[LDA] SnSe2O6 in P21/c, +2.4% biaxial strain in the (100) plane: mean atomic volume = 14.5 Å3/atom
[PBEsol] SrCrF6 in R-3 (remark: doubtful: it relaxed to a cell whose proportions differ from the given one's by over 8%): density of states within about 0.2 eV of the Fermi energy = 0.982 states/eV per atom, electron spin polarization in an energy window around EF = 100 %, maximum site-projected spin moment = 1.687 μB
[LDA] SrCa2SSe2 in Immm, -2.4% biaxial strain in the (001) plane: mean atomic volume = 24.1 Å3/atom
[PBEsol+U] YAgGa₂Al in I4̄m2, #119: mean atomic volume = 18.5 Å3/atom
[PBEsol] KTlPdClBr₃ in Pm, #6: GH = 7.58 GPa, E_Hill = 19.33 GPa, highest Γ-point phonon frequency of the simulation cell = 307.4 cm^-1, mixing enthalpy with respect to Amm2 Tl₂PdClBr₃ and Amm2 K₂PdClBr₃ = 1.187 meV atom⁻¹, Poisson's ratio (Voigt–Reuss–Hill average) = 0.275, longitudinal acoustic velocity (polycrystalline average) = 2.297 km s⁻¹
[PBEsol] RhZnSn in F4̄3m, #216: incompressibility = 123 GPa
[PBEsol] CaScSb in I4/mmm, #139: formation enthalpy = -0.86 eV/atom
[vdW-DF-cx] Co2CrS4 in P-42m: density of states within about 0.2 eV of the Fermi energy = 0.827 states/eV per atom, electron spin polarization in an energy window around EF = 42.54 %, maximum site-projected spin moment = 0.718 μB